Compound & Symmetry & Case & Functional & Result \\
\hline
PdNi6Ag3Sn2 & P-3m1 & - & SOGGA & density of states within about 0.4 eV of the Fermi level 0.824 states/eV per atom \\
ordered Pt3Al0.5In0.5 & P4/mmm & P4/mmm order with 33% unlike pairs & LAK & density of states within about 0.4 eV of the Fermi level 0.603 states/eV per atom \\
Y2LuHf3Ir6 & Immm & - & r2SCAN & density of states within about 0.4 eV of the Fermi level 0.593 states/eV per atom \\
MgCo6As4 & P-6m2 & - & r2SCAN & density of states within about 0.4 eV of the Fermi level 0.625 states/eV per atom \\
ordered Ta8Al0.5Ga0.5 & C2/m & at 7.5 GPa & r2SCAN & density of states within about 0.4 eV of the Fermi level 0.887 states/eV per atom \\
V2SnPt2Te10 & Cm & - & rVV10 & density of states within about 0.4 eV of the Fermi level 0.567 states/eV per atom; spin polarisation near the Fermi level 29.40 %; largest spin moment on one atom 1.744 μB \\
Hf2Co3Zn & P-3m1 & - & r2SCAN & density of states within about 0.4 eV of the Fermi level 0.483 states/eV per atom; largest spin moment on one atom 1.103 μB \\
TaSe5 & Cmcm & at 3 GPa & r²SCAN-L & density of states within about 0.4 eV of the Fermi level 0.370 states/eV per atom \\
SrAuGa & Pnma & - & PBEsol & density of states within about 0.4 eV of the Fermi level 0.533 states/eV per atom \\
Ni5Cu7 & P3m1 & +1.2% biaxial strain in the (0001) plane & vdW-DF2 & density of states within about 0.4 eV of the Fermi level 0.954 states/eV per atom; largest spin moment on one atom 0.407 μB \\
BaW2O4 & I41/amd & - & BLYP & density of states within about 0.4 eV of the Fermi level 0.756 states/eV per atom \\
Ta15Co & Cmmm & - & r²SCAN-L & density of states within about 0.4 eV of the Fermi level 1.144 states/eV per atom \\